Crystal & Symmetry & Case & Theory & Result \\
\hline
TaW$_{2}$S$_{2}$Se$_{4}$ & No. 156 & - & HSE06+D3(BJ) & enthalpy of formation -0.84 eV atom⁻¹ \\
VCoNiSi$_{3}$ & No. 160 & +2.25% uniaxial strain along [1-100] & DFT-PBEsol & strain energy 5.367 meV atom⁻¹; uniaxial stress (tension positive) 5.882 GPa \\
Mo$_{3}$Co$_{4}$Sn$_{2}$ & No. 164 & - & DFT-HSE06 & V/N 14.6 Å3/atom \\
Y$_{2}$Ga$_{2}$Ti$_{2}$N & No. 139 & - & DFT-r2SCAN & density 4.571 g cm⁻³; avg. NN distance r$_{NN}$ 2.233 Å; unit cell dimension a 4.871 Å; c-axis length 13.07 Å; average nearest-neighbor distance at the 9-coordinate Ti site 2.994 Å \\
InGa6N4As3 & R3m & -0.5% biaxial strain in the (0001) plane & DFT-PBEsol & V/N 16.3 Å3/atom \\
ScNbRu & Pmmm & - & r2SCAN-L & near-Fermi-level density of states (DOS, window half-width ≈ 0.4 eV) 0.817 states/eV per atom \\
AgCuHgGeS$_{4}$ & No. 82 & -1% uniaxial strain along [100] & DFT-HSE06 & V/N 21.6 Å3/atom \\
Mg$_{2}$Ta$_{2}$O$_{7}$ & No. 12 & -1% uniaxial strain along [100] & mBJ & calculated min. direct gap 5.306 eV \\